Task: estimate the PET-OMat-S (machine-learned potential) result for Zr$_3$Ta$_2$AlC$_2$ (space group P3m1, #156).
Answer: polycrystalline shear modulus in the Voigt-Reuss-Hill approximation 49.13 GPa, E$_{Hill}$ 131.4 GPa, elastic stiffness constant C$_{11}$ 223.4 GPa, elastic stiffness constant C$_{12}$ 110.5 GPa, elastic stiffness constant C$_{13}$ 79.54 GPa and elastic stiffness constant C$_{33}$ 227.0 GPa

Task: estimate the MACE-MPA-0 (machine-learned potential) result for CrCuPd$_6$ (space group P4/mmm, #123) (remark: not the ground state).
Answer: polycrystalline shear modulus in the Voigt-Reuss-Hill approximation 59.37 GPa, E$_{Hill}$ 157.1 GPa, elastic stiffness constant C$_{11}$ 245.5 GPa, elastic stiffness constant C$_{12}$ 74.19 GPa, elastic stiffness constant C$_{13}$ 125.8 GPa and elastic stiffness constant C$_{33}$ 186.0 GPa